Simulation summary

InAl2Sb3 (010) in Imm2, t_film = 6.7 Å / DFT-PBE / ionization potential 4.75 eV